Computed values

We ran transition-state theory on rev-vdW-DF2//r²SCAN+rVV10 on the reaction [C6H4N3]* + Ru(tmm)(CO)3 → [C6H4N3]Ru(tmm)(CO)2* + CO (Ru(tmm)(CO)3 = tricarbonyl(trimethylenemethane)ruthenium) at a full inhibitor layer of benzotriazole (bound by benzotriazole + OH* → C6H4N3* + H2O; 2.1 per nm²), less one molecule per cell, on amorphous SiO2 with 4.1 OH per nm² (1.45 nm² cell, gas at 10 Pa) (remark: not checked against measurements; a lower path may exist; an unconfirmed saddle; one patch of a glass that a learned potential made; the reference layer relaxed to a lower form; the slab has a lower form; with estimated vibrations) and found that its log10 of net reaction events per site per second at 150 °C, disregarding competing reactions is -18.8, its log10 of net reaction events per site per second at 250 °C, disregarding competing reactions is -15.3 and its log10 of net reaction events per site per second at 350 °C, disregarding competing reactions is -13.0.

When the reaction NH2* + butanal → N=C4H8* + H2O on amorphous Si3N4, surface groups: 4.3 NH2/nm² + 4.3 NH/nm² (lateral cell area 1.16 nm², under 10 Pa of gas) is calculated with transition-state theory on r²SCAN+rVV10 (remark: this method missed its lab check on sticking probabilities; its edge-sharing tetrahedra may be unusually reactive; one patch of a glass that a learned potential made; the slab has a lower form; with estimated vibrations), the log10 of net reaction events per site per second at 150 °C, disregarding competing reactions is -11.7, the log10 of net reaction events per site per second at 250 °C, disregarding competing reactions is -9.8, the log10 of net reaction events per site per second at 350 °C, disregarding competing reactions is -8.4 and the log10 of net reaction events per site per second at 450 °C, disregarding competing reactions is -7.5.